First-principles data

Within DD-PBE0 on HSE06 geometries, an osmium atom occupying an aluminum lattice site in α-aluminum(III) oxide in R-3c, No. 167 (charge +1, spin 1, about C1 symmetry, nucleus: Os with 6 O at 1.94 to 2.02 Å, part of the defect and with the most spin) (remark: transition-metal guests' couplings missed their lab check; not fully relaxed; the orbital term is left out, and may be large; the isotropic part lacks core polarization) is found to have an axial part b of the ¹⁸⁹Os hyperfine interaction (A∥ = a_iso + 2b) of 45.6 MHz.